SiO₂(101) (α-cristobalite, OSiMe3: 2.4 nm⁻², OH: 2.4 nm⁻²), C atom (in a molecule with no bond to the surface; bonded to N and 2 C; C-N 1.37 Å, C-C 1.40 to 1.41 Å) of intact adsorbed benzotriazole, coverage 0.61 per nm² by HSE06 ΔSCF on r2SCAN+rVV10 geometries (remark: its lab check passed, but had no case like this; one of several forms of this termination) -> C 1s BE (vs. E_vac of the adsorbate-free surface, one-point calibration to experiment) 290.58 eV